compound & space group & system & functional & remark & result \\
\hline
clean rhodium (111) surface & - & ordered monolayer of the phosphonic acid C11H25O3P (R-PO(OH)2 → RPO3H* + ½ H2, R = undecyl) & rev-vdW-DF2 & not checked against measurements; a small difference, which magnifies errors & energy change per molecule added on taking the packing density from 3.22 to 4.02 per nm² (negative if energy is released) -2.5 eV; energy change per molecule added on taking the packing density from 4.02 to 4.60 per nm² (negative if energy is released) -2.3 eV \\
AlN & P6$_{3}$mc & ordered substitutional alloy with O occupying 1/8 of the N sites, wurtzite-derived Al$_{8}$N$_{7}$O supercell, neutral, symmetry lowered to Cm & PBEsol & may be of another magnetic state & lattice constant a$_{avg}$ expressed for the parent unit cell 3.117 Å; c$_{avg}$ (host-cell basis) 5.060 Å \\
hydroxylated monoclinic HfO2(-111), with 2.3 terminal OH and 2.3 bridging OH per nm² & - & reaction O-H* + Si3H8 → O-SiH2(SiH3)* + SiH4 (first ligand exchange), 1.31 nm² cell & transition-state theory on r²SCAN+rVV10 & this method missed its lab check on barriers & lg(r/s⁻¹) per vacant site for reaction from the gas phase at 100 °C and 1 Torr -1.0; lg(r/s⁻¹) per vacant site for reaction from the gas phase at 200 °C and 1 Torr -0.9; lg(r/s⁻¹) per vacant site for reaction from the gas phase at 300 °C and 1 Torr -0.7; lg(r/s⁻¹) per vacant site for reaction from the gas phase at 400 °C and 1 Torr -0.6; log10 of the rate constant (s⁻¹) for reaction from the adsorbed state at 100 °C 1.0; log10 of the rate constant (s⁻¹) for reaction from the adsorbed state at 200 °C 3.4 \\
hydroxylated cubic bixbyite In$_{2}$O$_{3}$(111) with 3.4 bridging OH groups per nm² & - & reaction O-H* + O-In(NMe2)2* → (O)2In(NMe2)* + HNMe2 (later ligand exchange; following O-H* + In(NMe2)3 → O-In(NMe2)2* + HNMe2; the grafted In is bonded to two O of the surface), lateral cell area of 1.78 nm² & ωB97M-V//r²SCAN+rVV10 & not checked against measurements; other bonds change too & energy of reaction to the separated products 2.26 eV; E$_{des}$ (product) 2.22 eV \\